According to B2GP-PLYP-D3(BJ)//ωB97X-D3(BJ), gaseous SbMe3 (name: trimethylantimony) (remark: not checked against measurements) has a vertical ionization energy of 8.34 eV and an adiabatic ionization energy of 7.84 eV.